{"formula": "bare MgO(100)", "case": "one impact of a neutral 15 eV Ar atom, incident along the normal, aimed at a point 0.1 Å from the highest Mg atom, on a line that passes 0.10 Å from Mg at the top and 0.09 Å from O 2.1 Å below the top, slab at 0 K, depths below the host's highest atom, negative above it", "xc": "r2SCAN molecular dynamics", "remark": "the total energy wasn't well conserved; one trajectory, not a mean", "kinetic energy of the substrate at t = 97 fs [eV]": 5.94, "kinetic energy of the substrate at t = 115 fs [eV]": 6.04, "kinetic energy of the substrate at t = 130 fs [eV]": 5.63, "kinetic energy of the substrate at t = 145 fs [eV]": 5.95, "kinetic energy of the substrate at t = 187 fs [eV]": 3.93}
{"formula": "SiO2 α-quartz (0001) with 9.7 geminal Si–OH per nm², following replacement of 9.7 OH per nm² with F", "case": "one impact of a neutral 50 eV Ar atom, normal incidence, impact parameter 1.19 Å to F (1.3 Å above the top) and 1.39 Å to Si (at the top), slab at 0 K, depths below the host's highest atom, negative above it", "xc": "r2SCAN molecular dynamics", "remark": "one trajectory, not a mean", "kinetic energy of the substrate at t = 378.8 fs [eV]": 10.84, "kinetic energy of the substrate at t = 420.4 fs [eV]": 9.97}
{"formula": "monolayer hexagonal BN (h-BN), freestanding", "case": "one impact of a neutral 25 eV Ne atom, normal impact, line of incidence missing the top B by 0.71 Å and the top N by 0.73 Å, substrate at 0 K, z measured downward from the highest host atom, z < 0 above", "xc": "r2SCAN molecular dynamics", "remark": "one trajectory, not a mean", "kinetic energy of the substrate at t = 0.8 fs [eV]": 0.00, "kinetic energy of the substrate at t = 5 fs [eV]": 0.00, "kinetic energy of the substrate at t = 9.3 fs [eV]": 0.08, "kinetic energy of the substrate at t = 14.7 fs [eV]": 4.31, "kinetic energy of the substrate at t = 35.5 fs [eV]": 9.55, "kinetic energy of the substrate at t = 52.9 fs [eV]": 10.15}
{"formula": "bare m-HfO2(-111) surface", "case": "one impact of a neutral 25 eV Ne atom, normally incident, aimed 0.80 Å from O at depth 1.2 Å and 1.59 Å from Hf at depth 1.2 Å, substrate temperature 0 K, depths relative to the highest substrate atom, negative above it", "xc": "r2SCAN molecular dynamics", "remark": "one trajectory, not a mean", "kinetic energy of the substrate at t = 27.1 fs [eV]": 10.01, "kinetic energy of the substrate at t = 35.6 fs [eV]": 9.26, "kinetic energy of the substrate at t = 68 fs [eV]": 8.75, "kinetic energy of the substrate at t = 100.6 fs [eV]": 9.23, "kinetic energy of the substrate at t = 127.2 fs [eV]": 8.45, "kinetic energy of the substrate at t = 211.2 fs [eV]": 9.56}
{"formula": "rearranged form of amorphous Al2O3 with F", "case": "one impact of a neutral 50 eV Ar atom, incident along the normal, on a line that passes 0.41 Å from Al 1.6 Å below the top and 1.94 Å from O 0.8 Å below the top, slab at 0 K, depths below the host's highest atom, negative above it", "xc": "r2SCAN molecular dynamics", "remark": "one trajectory, not a mean; a learned potential made the glass", "kinetic energy of the substrate at t = 32.6 fs [eV]": 26.20, "kinetic energy of the substrate at t = 50.4 fs [eV]": 25.24, "kinetic energy of the substrate at t = 151 fs [eV]": 15.60, "kinetic energy of the substrate at t = 210 fs [eV]": 15.70, "kinetic energy of the substrate at t = 261.6 fs [eV]": 13.80, "kinetic energy of the substrate at t = 314.4 fs [eV]": 12.06}
{"formula": "freely suspended single-layer graphene", "case": "one impact of a neutral 25 eV Ar atom, normally incident, aimed 0.76 Å from one top-layer C atom and 0.86 Å from another, substrate temperature 0 K, depths relative to the highest substrate atom, negative above it", "xc": "r2SCAN molecular dynamics", "remark": "one trajectory, not a mean", "kinetic energy of the substrate at t = 74.2 fs [eV]": 12.76, "kinetic energy of the substrate at t = 99.3 fs [eV]": 11.83, "kinetic energy of the substrate at t = 140.9 fs [eV]": 13.51}
{"formula": "(2×1)-reconstructed silicon (100) surface with one chlorine atom bonded to each dimer atom", "case": "one impact of a neutral 5 eV Cl atom, normal incidence, b = 1.91 Å and 0.14 Å to Si atoms at 1.2 Å and 2.5 Å below the top respectively, Ts = 0 K, depth counted from the highest atom of the host, positive below", "xc": "r2SCAN molecular dynamics", "remark": "one trajectory, not a mean", "kinetic energy of the substrate at t = 299.7 fs [eV]": 2.00}
{"formula": "(100) face of TiN with no adsorbed species", "case": "one impact of a neutral 25 eV Ar atom, normal incidence, aimed 0.1 Å from the highest Ti atom, along a line passing 0.10 Å from Ti 0.2 Å below the top and 0.10 Å from N 2.2 Å below the top, slab at 0 K, depths measured down from the host's highest atom, negative above it", "xc": "r2SCAN molecular dynamics", "remark": "one trajectory, not a mean", "kinetic energy of the substrate at t = 46.1 fs [eV]": 6.79, "kinetic energy of the substrate at t = 63.2 fs [eV]": 8.23, "kinetic energy of the substrate at t = 81.1 fs [eV]": 9.94, "kinetic energy of the substrate at t = 97.6 fs [eV]": 12.17, "kinetic energy of the substrate at t = 114.8 fs [eV]": 9.79, "kinetic energy of the substrate at t = 131.7 fs [eV]": 8.36}
{"formula": "bare (0001) face of Ru", "case": "one impact of a neutral 75 eV Ar atom, normal incidence, aimed 0.1 Å from the center of the widest gap in the top layer, impact parameters 1.46 and 1.58 Å to two top-layer Ru atoms, slab temperature 0 K, depth measured from the topmost host atom (negative above it)", "xc": "r2SCAN molecular dynamics", "remark": "one trajectory, not a mean", "kinetic energy of the substrate at t = 22.5 fs [eV]": 5.81, "kinetic energy of the substrate at t = 27.3 fs [eV]": 13.86, "kinetic energy of the substrate at t = 30.5 fs [eV]": 27.46, "kinetic energy of the substrate at t = 40 fs [eV]": 47.95, "kinetic energy of the substrate at t = 62.2 fs [eV]": 39.31, "kinetic energy of the substrate at t = 92.5 fs [eV]": 22.50}